Computed values

Task: estimate the PBEsol result for Ca2Cd2AlAs (#174) (+0.5% biaxial strain in the (0001) plane).
Answer: average DOS within approximately ±0.4 eV of the Fermi level 0.293 states/eV per atom, E_strain 0.220 meV per atom and average in-plane normal stress (+ tensile, − compressive) 0.389 GPa

Q: What does PBEsol give for ZrTaTi6Si8 (#25) (at 12 GPa)?
A: The average DOS within approximately ±0.4 eV of the Fermi level is 0.536 states/eV per atom.

Task: estimate the PBE result for Ti4RhAl7 (#47).
Answer: average DOS within approximately ±0.4 eV of the Fermi level 0.657 states/eV per atom

Task: estimate the MS2 result for NbSi2C3 (#156) (-3.6% biaxial strain in the (11-20) plane, other dimensions held).
Answer: average DOS within approximately ±0.4 eV of the Fermi level 0.268 states/eV per atom

Q: What does PBEsol give for MnFePtNi (#25) (-1.5% biaxial strain in the (001) plane, other dimensions held)?
A: The average DOS within approximately ±0.4 eV of the Fermi level is 1.010 states/eV per atom and the maximum site-projected spin moment is 3.323 μ_B.

Q: What does r2SCAN give for Si2CGe (#156)?
A: The average DOS within approximately ±0.4 eV of the Fermi level is 0.205 states/eV per atom.

Task: estimate the PBE result for ZrTa2Nb3N6 (#12) (remark: doubtful: the cell's symmetry or starting geometry may have kept it from a lower structure).
Answer: average DOS within approximately ±0.4 eV of the Fermi level 0.427 states/eV per atom

Q: What does PBE give for Sn3Si5 (#8) (-3.6% uniaxial strain along [100], other dimensions held) (remark: doubtful)?
A: The average DOS within approximately ±0.4 eV of the Fermi level is 0.110 states/eV per atom.

Task: estimate the PBEsol result for rhombohedral Bi (#166) (remark: doubtful).
Answer: average DOS within approximately ±0.4 eV of the Fermi level 0.162 states/eV per atom

Task: estimate the LDA result for W2MoN3 (#155) (R32 order with 58% unlike pairs).
Answer: average DOS within approximately ±0.4 eV of the Fermi level 0.517 states/eV per atom and total energy with respect to the R32 configuration with 67% unlike-atom pairs -0.490 meV per atom

Task: estimate the rev-vdW-DF2 result for ScBN2 (#38).
Answer: average DOS within approximately ±0.4 eV of the Fermi level 0.041 states/eV per atom

Q: What does optB88-vdW give for ZrHf4Nb3N8 (#160) (at 10 GPa)?
A: The average DOS within approximately ±0.4 eV of the Fermi level is 0.305 states/eV per atom.

Task: estimate the revTPSS result for Nb2CrN3 (#187).
Answer: average DOS within approximately ±0.4 eV of the Fermi level 0.458 states/eV per atom

Task: estimate the PBE result for Ni2HgSe3 (#164) (on the lattice of Pt2HgSe3).
Answer: average DOS within approximately ±0.4 eV of the Fermi level 0.362 states/eV per atom

Task: estimate the PBE result for CoNi3Si8 (#221) (remark: doubtful).
Answer: average DOS within approximately ±0.4 eV of the Fermi level 0.168 states/eV per atom

Task: estimate the LDA result for Hg8SSe3Te4 (#12).
Answer: average DOS within approximately ±0.4 eV of the Fermi level 0.464 states/eV per atom

Task: estimate the vdW-DF-C09 result for MoNb7N8 (#47).
Answer: average DOS within approximately ±0.4 eV of the Fermi level 0.529 states/eV per atom

Q: What does r2SCAN+rVV10 give for Nb4SSe7 (P3m1) (remark: doubtful)?
A: The average DOS within approximately ±0.4 eV of the Fermi level is 0.672 states/eV per atom.

Task: estimate the optB88-vdW result for TaW2SnSe8 (#25).
Answer: average DOS within approximately ±0.4 eV of the Fermi level 0.434 states/eV per atom

Q: What does PBE+D3(BJ) give for As2Sr2CaCu2O8 (#139)?
A: The average DOS within approximately ±0.4 eV of the Fermi level is 0.184 states/eV per atom.

Task: estimate the PBEsol result for TaCr2 (#194) (at 10 GPa).
Answer: average DOS within approximately ±0.4 eV of the Fermi level 0.929 states/eV per atom

Q: What does PBE give for Ni4GeSi3 (#4) (at 2 GPa)?
A: The average DOS within approximately ±0.4 eV of the Fermi level is 0.308 states/eV per atom.

Task: estimate the LDA result for CPb3 (#6).
Answer: average DOS within approximately ±0.4 eV of the Fermi level 0.398 states/eV per atom

Q: What does TPSS give for HfTi3Si8 (C222)?
A: The average DOS within approximately ±0.4 eV of the Fermi level is 0.350 states/eV per atom.